First-principles data

Calculations on the (101) surface of monoclinic Ag2CdSiTe2S2 (C2) with r2SCAN+rVV10 yield an E_surf of 0.44 J m⁻².
With r2SCAN meta-GGA, we obtain for the (001) surface of orthorhombic Cd4TeSe3 (Pmm2) an E_surf of 0.43 J m⁻².